First-principles data

## single GeSe sheet adopting the SnS crystal structure, biaxial strain ε = +4%, uniform polarization switching, fixed cell
DFT (PBEsol) results
remark: not checked against measurements
switching barrier: 50.99 meV per 4-atom cell

## an SnS-type monolayer of GeS, at -2% strain along the armchair axis with the other axis held, uniform polarization reversal at fixed lattice
r2SCAN+rVV10 results
remark: not checked against measurements
switching barrier: 525.13 meV per 4-atom cell